Simulation summary

Calculations on ordered Sc₀.₅Al₀.₅N [#12] ((001) biaxial strain, ε = +2%) with LDA yield a volume of 9.8 Å³/atom.